{"formula": "H_i in amorphous InGaZnO4 generated with a cooling rate of 270 K/ps", "case": "charge -1, with H bonded to Zn at 1.71 Å, In at 1.80 Å, and 2.66 Å from the nearest O", "xc": "r²SCAN", "remark": "a learned potential made the glass; this method's wavenumbers just missed their lab check", "highest harmonic vibrational frequency of H [cm^-1]": 1787, "Bader charge of H [e]": -0.42}